Calculated properties

* the gas-phase reaction Al(C2H5)2(CH3) → Al(C2H5)(CH3) + C2H5: a collision-limit estimate on CCSD(T)//PBE0-D3(BJ) with Lindemann falloff (remark: not checked against measurements) log10 of the upper-bound rate coefficient in s⁻¹ (300 °C, 100 Pa N2 buffer gas) -9.6
* gas-phase reaction Ir(C2H4)2Cp → Ir(C2H4)Cp + C2H4: a collision-limit estimate on ωB97M-V//PBE0-D3(BJ) with Lindemann falloff (remark: not checked against measurements) log10 of the upper-bound rate coefficient in s⁻¹ (300 °C, 100 Pa N2 buffer gas) 0.3
* gas-phase reaction Al(N(CH3)2)2(EtCp) → Al(cyclo[C(CHCH3)CHCHCHCH])(N(CH3)2) + HN(CH3)2: transition-state theory on PBE0-D3(BJ) with Lindemann falloff (remark: the same calculation in ωB97M-V missed its lab check on main-group rates; the saddle lies below the separated products) log10 of the upper-bound rate coefficient in s⁻¹ (300 °C, 100 Pa N2 buffer gas) -1.3
* gas-phase reaction Al(C2H5)2F → Al(C2H5)F + C2H5: a collision-limit estimate on ωB97M(2)//PBE0-D3(BJ) with Lindemann falloff (remark: not checked against measurements) log10 of the upper-bound rate coefficient in s⁻¹ (300 °C, 100 Pa N2 buffer gas) -10.0
* the gas-phase reaction Zn(C2H5)Cl → Zn(C2H5) + Cl: a collision-limit estimate on ωB97M-V//PBE0-D3(BJ) with Lindemann falloff (remark: not checked against measurements) log10 of the upper-bound rate coefficient in s⁻¹ (300 °C, 100 Pa N2 buffer gas) -24.4
* gas-phase reaction AlH2F → AlHF + H: a collision-limit estimate on r2SCAN-D4//PBE0-D3(BJ) with Lindemann falloff (remark: not checked against measurements) log10 of the upper-bound rate coefficient in s⁻¹ (300 °C, 100 Pa N2 buffer gas) -18.5
* gas-phase reaction MoI4 → MoI3 + I: a collision-limit estimate on ωB97M(2)//PBE0-D3(BJ) with Lindemann falloff (remark: not checked against measurements) log10 of the upper-bound rate coefficient in s⁻¹ (300 °C, 100 Pa N2 buffer gas) -5.9
* gas-phase reaction Al(Me-amd)(CH3)2 → Al(Me-amd)(CH3) + CH3, Me-amd: N,N'-dimethylacetamidinate: a collision-limit estimate on ωB97M(2)//PBE0-D3(BJ) with Lindemann falloff (remark: not checked against measurements) log10 of the upper-bound rate coefficient in s⁻¹ (300 °C, 100 Pa N2 buffer gas) -14.5
* gas-phase reaction AlH2(Me-amd) → AlH2 + Me-amd, Me-amd: N,N'-dimethylacetamidinate: a collision-limit estimate on PBE0-D3(BJ) with Lindemann falloff (remark: not checked against measurements) log10 of the upper-bound rate coefficient in s⁻¹ (300 °C, 100 Pa N2 buffer gas) -25.1
* the gas-phase reaction Cu(dmap)2 → Cu(CH3N(CH3)CH2CHO)(dmap) + CH3, dmap: 1-dimethylamino-2-propoxide: a collision-limit estimate on r2SCAN-D4//PBE0-D3(BJ) with Lindemann falloff (remark: not checked against measurements; a species has a lower, rearranged form) log10 of the upper-bound rate coefficient in s⁻¹ (300 °C, 100 Pa N2 buffer gas) -5.8
* gas-phase reaction Al(N(CH3)2)(CH3)2 → Al(CH3)2 + N(CH3)2: a collision-limit estimate on CCSD(T)//PBE0-D3(BJ) with Lindemann falloff (remark: not checked against measurements) log10 of the upper-bound rate coefficient in s⁻¹ (300 °C, 100 Pa N2 buffer gas) -17.2
* the gas-phase reaction Al(EtCp)I2 → AlI2 + EtCp: a collision-limit estimate on r2SCAN-D4//PBE0-D3(BJ) with Lindemann falloff (remark: not checked against measurements) log10 of the upper-bound rate coefficient in s⁻¹ (300 °C, 100 Pa N2 buffer gas) -6.7
* gas-phase reaction RhF3 → RhF2 + F: a collision-limit estimate on r2SCAN-D4//PBE0-D3(BJ) with Lindemann falloff (remark: not checked against measurements; the program warned about an electronic state) log10 of the upper-bound rate coefficient in s⁻¹ (300 °C, 100 Pa N2 buffer gas) -14.3
* gas-phase reaction CH3CH(CH3)NCHCHNH → CH3CHCH3 + NHCHCHN: a collision-limit estimate on CCSD(T)//PBE0-D3(BJ) with Lindemann falloff (remark: not checked against measurements) log10 of the upper-bound rate coefficient in s⁻¹ (300 °C, 100 Pa N2 buffer gas) -9.0
* gas-phase reaction MoOBr4 → MoOBr3 + Br: a collision-limit estimate on PBE0-D3(BJ) with Lindemann falloff (remark: not checked against measurements) log10 of the upper-bound rate coefficient in s⁻¹ (300 °C, 100 Pa N2 buffer gas) 2.3
* gas-phase reaction Al(hfac)I2 → AlI2 + hfac, hfac: hexafluoroacetylacetonate: a collision-limit estimate on CCSD(T)//PBE0-D3(BJ) with Lindemann falloff (remark: not checked against measurements) log10 of the upper-bound rate coefficient in s⁻¹ (300 °C, 100 Pa N2 buffer gas) -28.7